Compound	Case	Theory	Remark	Result
α-AlF3(01-12) at its sixfold site	ligand transfer F* + TiCl4 → Cl* + TiFCl3, which hands Cl to a top Al atom (originally bonded to 6 F; already with 1 Cl in place of as many F), 1.92 nm² cell	r²SCAN+rVV10	not checked against measurements; the ligand ends on another atom	energy of the separated products relative to the separated reactants 0.14 eV
CH3CH2OH* → CH3CHOH* + H* on Ir(111) already carrying 2.9 × 10¹⁴ CH2CHCH2/cm²	slab area 1.03 × 10⁻¹⁴ cm² per cell	r²SCAN+rVV10//rev-vdW-DF2	not checked against measurements	ΔE_r (each adsorbed species calculated separately) -0.46 eV
N2O* → N2* + O* on Rh(111) already carrying 9.9 × 10¹⁴ CO/cm²	slab area 1.01 × 10⁻¹⁴ cm² per cell	optB88-vdW//rev-vdW-DF2	not checked against measurements	ΔE_r (each adsorbed species calculated separately) -1.89 eV
reaction HCOOH* → HCO* + OH* on Ru(0001) precovered with 3.1 Me-amd per nm²	1.59 nm² cell, Me-amd: N,N'-dimethylacetamidinate	RPBE//rev-vdW-DF2	not checked against measurements; an adsorbed state may be short-lived	ΔE_r (each adsorbed species calculated separately) 0.32 eV
reaction Al(iPr-amd)(CH3)2* → Al(CH3)2* + iPr-amd* on Co(0001)	iPr-amd: N,N'-diisopropylacetamidinate	RPBE//rev-vdW-DF2	this method puts whole depositions too far uphill	ΔE_r (each adsorbed species calculated separately) 0.86 eV
splitting of surface-bound SiH2Br2 into surface-bound SiHBr2 and one hydrogen adatom on the molybdenum/silicon-terminated (110) face of tetragonal MoSi2	-	RPBE//rev-vdW-DF2	not checked against measurements	ΔE_r (each adsorbed species calculated separately) -0.03 eV
cleavage of hydrogen from surface-bound CH3C(CH)OH, with CH3C(CH)O and H both staying adsorbed, on NiAl(100) terminated by aluminum	-	rev-vdW-DF2	not checked against measurements	ΔE_r (each adsorbed species calculated separately) -1.62 eV
Y2Si2O7 with an amorphous structure	reaction Si-O + NH3 → Si-NH2 + H-O of one molecule with one Si-O bond, for a representative 1.64 Å bond between the Si under attack (bound to 4 O) and the leaving-group O (bound to 2 Si and 1 Y, at 101° and 121° to the bond)	PBE0-D3(BJ) on r²SCAN+rVV10 geometries	the same calculation in r2SCAN+rVV10 missed its lab check on reaction energies; a learned potential made the glass; other bonds change too; the search is unsure in glasses with a metal; includes a lasting rearrangement of the glass	reaction energy relative to the gas-phase molecule and the pristine glass (negative = exothermic) 1.26 eV